First-principles data

bare Cu(111), bis(acetylacetonato)dioxomolybdenum adsorbed, 1.48 nm² cell, gas at 10 Pa
functional: transition-state theory on optB88-vdW//r²SCAN+rVV10
remark: not checked against measurements
log10 of the equilibrium fractional coverage of the molecular (non-dissociated) precursor state at 250 °C, ignoring its reactions: -0.3

OH-covered m-HfO2(-111) (terminal hydroxyls: 2.3 nm⁻², bridging hydroxyls: 2.3 nm⁻²), reaction O-H* + MoO2Cl2 → O-MoO2Cl* + HCl at a full inhibitor layer of (dimethylamino)trimethylsilane (bound by SiMe3(NMe2) + H* → SiC3H9* + C2H7N; 3.1 per nm²), 10 Pa gas pressure, 1.31 nm² cell
functional: transition-state theory on HSE06-D3(BJ)//r²SCAN+rVV10
remark: not checked against measurements; from a constrained structure, not a true saddle; the products lie above the transition state; with estimated vibrations
log10 of the net rate per site in s⁻¹ at 250 °C, ignoring competing reactions: -11.3
log10 of the net rate per site in s⁻¹ at 400 °C, ignoring competing reactions: -8.8
log10 of the net rate per site in s⁻¹ at 550 °C, ignoring competing reactions: -7.2

pristine W(110), reaction Si(OH)(OtBu)3 → Si(OH)(OtBu)2* + OtBu* (Si(OH)(OtBu)3 = tris(tert-butoxy)(hydroxy)silane) at a full inhibitor layer of (dimethylamino)trimethylsilane (bound by SiMe3(NMe2) → SiC5H14N* + ½ H2; 2.0 per nm²), less one molecule per cell,, cell footprint 1.48 nm²
functional: r²SCAN+rVV10
remark: not checked against measurements
final-state energy with products adsorbed, relative to reactants at infinite separation: -0.35 eV

methyl-terminated amorphous SiO2 with residual OH (2.8 Si-CH3 and 1.4 OH per nm²), a model of SiOCH, reaction O-[C3H9Si]* + SiH(NMe2)3 → O-SiH(NMe2)2* + [C3H9Si]NMe2 (SiH(NMe2)3 = tris(dimethylamino)silane) at a full inhibitor layer of (dimethylamino)trimethylsilane (bound by SiMe3(NMe2) + H* → SiC3H9* + C2H7N; 0.7 per nm²), 10 Pa gas pressure, 1.45 nm² cell
functional: transition-state theory on optB88-vdW//r²SCAN+rVV10
remark: not checked against measurements; from a constrained structure, not a true saddle; one patch of a glass that a learned potential made; the slab may have a lower form; with estimated vibrations
Arrhenius activation energy at 250 °C, relative to the adsorbed state: 2.04 eV
base-10 logarithm of the unimolecular rate constant from the adsorbed state in s⁻¹ at 250 °C: -8.5
log10(k_rev/s⁻¹) at 250 °C: -2.5
log10 of the reaction probability per surface collision at 250 °C: -18.0

amorphous Si3N4 with 4.3 NH2 and 4.3 NH per 100 Å² of surface, tetrakis(dimethylamido)hafnium adsorbed on a full inhibitor layer of 1,2-ethanedithiol (bound by ethanedithiol + NH2* → C2H5S2* + NH3; 3.4 per nm²), less one molecule per cell,, 10 Pa gas pressure, 1.16 nm² cell
functional: transition-state theory on HSE06-D3(BJ)//r²SCAN+rVV10
remark: not checked against measurements; one patch of a glass that a learned potential made; the reference layer relaxed to a lower form; the slab has a lower form; with estimated vibrations
log10 of the equilibrium fractional coverage of the molecular (non-dissociated) precursor state at 250 °C, ignoring its reactions: -7.1

pristine Ru(0001), reaction Ru(tmm)(CO)3 → Ru(tmm)(CO)2* + CO* (Ru(tmm)(CO)3 = tricarbonyl(trimethylenemethane)ruthenium) at a full inhibitor layer of p-toluidine (bound by toluidine → C7H8N* + ½ H2; 1.9 per nm²), cell footprint 1.57 nm²
functional: rev-vdW-DF2//r²SCAN+rVV10
remark: not checked against measurements; the inhibitors move aside, over an unknown barrier
final-state energy with products adsorbed, relative to reactants at infinite separation: -1.17 eV

O-terminated TiN(111) with 1 ML O on the sites of the next N layer and H on 1/3 of the O atoms, reaction O-H* + Ru(tmm)(CO)3 → O-Ru(CO)3(tmm·H)* (Ru(tmm)(CO)3 = tricarbonyl(trimethylenemethane)ruthenium) at a full inhibitor layer of 3-hexyne (bound by hexyne + H* → C6H11*; 3.1 per nm²), 10 Pa gas pressure, 1.62 nm² cell
functional: transition-state theory on optB88-vdW//r²SCAN+rVV10
remark: not checked against measurements; a structure isn't fully relaxed; from a constrained structure, not a true saddle; other bonds change too; with estimated vibrations
Arrhenius activation energy at 250 °C, relative to the adsorbed state: 3.28 eV
base-10 logarithm of the unimolecular rate constant from the adsorbed state in s⁻¹ at 250 °C: -18.3
log10 of the reaction probability per surface collision at 250 °C: -31.7

bare NiAl(110), MoO2Cl2 adsorbed on a full inhibitor layer of aniline (bound by aniline → C6H6N* + ½ H2; 4.3 per nm²), less one molecule per cell,, 0.92 nm² cell
functional: transition-state theory on optB88-vdW//r²SCAN+rVV10
remark: not checked against measurements; with estimated vibrations
Arrhenius E_des for intact molecular desorption at 400 °C: 2.08 eV
log10 of the first-order rate constant for molecular desorption in s⁻¹ at 250 °C: -1.6
log10 of the first-order rate constant for molecular desorption in s⁻¹ at 400 °C: 2.9
log10 of the first-order rate constant for molecular desorption in s⁻¹ at 550 °C: 5.7